Pd diffusion along the (10-11)[1-210] symmetric tilt grain boundary in hcp Ru
functional: r2SCAN
remark: this method missed its lab check
energy of substitutional Pd above the most favourable Pd configuration there: 0.00 eV
energy of the Pd_Ru–v_Ru pair above the most favourable Pd configuration there: 1.66 eV